The band of the skeletal bend at Al bonded to two Cl and two O (mixed with the In-O stretch of OH bonded to Al and In; one mode per cell) at the reacting site before the step O-H* + O-AlCl2* → (O)2AlCl* + HCl (earlier: AlCl3 monomer binds at O-H and loses Cl as HCl) on amorphous InGaZnO4 slab bearing 6.9 OH per square nanometer of surface (cell area 1.2 nm²) was studied in rev-vdW-DF2 (remark: not checked against measurements; one small patch, and a learned potential made the glass; other bonds also changed, which the equation doesn't show; less sure, as it couples to atoms that were held), where its infrared intensity (per cell, field normal to the surface) equals 35 km/mol.
The band of the umbrella of CH3 bonded to Si (2 modes per cell) at the reacting site after the step O-H* + SiMe3(OMe) → O-SiMe2(OMe)* + CH4 on α-cristobalite SiO2(101) with 4.9 single silanols per nm² (1.6 nm² cell) was studied in DFT-PBEsol (remark: not checked against measurements; the product may have lower forms), where its infrared intensity (per cell, field normal to the surface) equals 58 km/mol.
The band of the symmetric Si-Cl stretch of Cl bonded to Si (mixed with the Si-Si stretch of Si bonded to three Cl and Si; the higher in wavenumber of 2 such; one mode per cell) at the reacting site after the step SiHCl3(g) → SiCl3* + H* (at the two atoms of one dimer (bare Si and bare Si)) on clean Si(001)-2×1 (2.4 nm² cell) was studied in DFT-PBEsol (remark: not checked against measurements; the product may have lower forms; rough, from few k-points), where its infrared intensity (per cell, summed over both in-plane directions) equals 140 km/mol.
Within r²SCAN+rVV10, the band of the rock of NH2 bonded to Si (the highest in wavenumber of 3 such; one mode per cell) at the reacting site before the step N-H* + N-Hf(NH2)3* → (N)2Hf(NH2)2* + NH3 (earlier: HfCl4 binds at N-H and loses Cl as HCl, then NH3 replaces the grafted group's Cl with NH2, releasing HCl (three times)) on β-Si3N4(0001) with 6.0 NH2 and 6.0 NH per nm² (1.5 nm² cell) (remark: not checked against measurements) is found to have an infrared intensity (per cell, field normal to the surface) of 5.9 km/mol.
The band of the O-H stretch of weakly hydrogen-bonded OH bonded to three Mg (2 modes per cell) at the reacting site after the step O-H* + Hf(NMe2)4 → O-Hf(NMe2)3* + HNMe2 on hydroxylated MgO(111), with 13.1 bridging OH per nm² (0.9 nm² cell) was studied in r²SCAN+rVV10 (remark: not checked against measurements; the product may have lower forms), where its infrared intensity (per cell, field normal to the surface) equals 47 km/mol.
Within DFT-PBEsol, the band of the bend of OH bonded to two Al (the higher in wavenumber of 2 such; 2 modes per cell) at the reacting site after the step O-H* + HfBr4 → O-HfBr3* + HBr on hydroxylated (0001) surface of α-Al2O3 at a bridging OH coverage of 15.3 nm⁻² (cell area 1.4 nm²) (remark: not checked against measurements; the product may have lower forms; rough, from few k-points) is found to have an infrared intensity (per cell, summed over both in-plane directions) of 420 km/mol.
The band of the symmetric C-H stretch of CH3 bonded to In (2 modes per cell) at the reacting site after the step O-H* + InMe3 → O-InMe2* + CH4 on hydroxylated (-111) face of monoclinic-phase HfO2 with singly coordinated OH at 2.3 nm⁻² and bridging OH at 2.3 nm⁻² (cell area 1.3 nm²) was studied in r²SCAN+rVV10 (remark: not checked against measurements; noisy force constants; the product may have lower forms), where its infrared intensity (per cell, field normal to the surface) equals 6.5 km/mol.
Within DFT-PBEsol, the band of the bend of SH bonded to Ge (3 modes per cell) at the reacting site before the step S-H* + Hf(NMe2)4 → S-Hf(NMe2)3* + HNMe2 on Ge(100)-(2×1), with one SH and one H on each dimer, and every SH on the same side of the row (1.3 nm² cell) (remark: not checked against measurements; rough, from few k-points) is found to have an infrared intensity (per cell, summed over both in-plane directions) of 430 km/mol.
Within DFT-PBEsol, the band of the rock of CH3 bonded to Pt (mixed with the bend of CH bonded to two C and Pt; 5 modes per cell) at the reacting site after the step Pt(MeCp)Me3 → Pt(MeCp)Me2* + Me* on Ru(0001) with 0.25 ML of O in hcp hollows, (2×2) (cell area 1.0 nm²) (remark: not checked against measurements; the product may have lower forms) is found to have an infrared intensity (per cell, field normal to the surface) of 5.2 km/mol.
The band of the C-H stretch of CH bonded to two C and Co (the higher in wavenumber of 2 such; 3 modes per cell) at the reacting site after the step CoCp(CO)2 → Co(C5H5)(CO)* + CO* on bare (110)-oriented Mo (cell area 1.1 nm²) was studied in r²SCAN+rVV10 (remark: not checked against measurements; the product may have lower forms), where its infrared intensity (per cell, field normal to the surface) equals 1.0 km/mol.